First-principles data

Compound; System; Functional; Bond length from Sn to the ligand's phosphoryl O [Å]; Shortest Sn–O(water) distance [angstrom]; Largest Sn–O_w bond distance [angstrom]
aqueous [Sn(H2PO4)(H2O)4]⁺; "roughly square pyramidal, singlet, ligand bound by 1 phosphoryl O, protonated at phosphoryl O ×2; ligand, in any protonation state: phosphate"; B3LYP-D4/C-PCM with no outer waters; 2.188; 2.530; 2.544
neutral complex [Sn(HPO₄)(H₂O)₃] in water; "distorted seesaw, singlet, ligand bound by 1 phosphoryl O, protonated at phosphoryl O; ligand, in any protonation state: phosphate"; B3LYP-D4/C-PCM with no outer waters; 2.127; 2.307; 2.505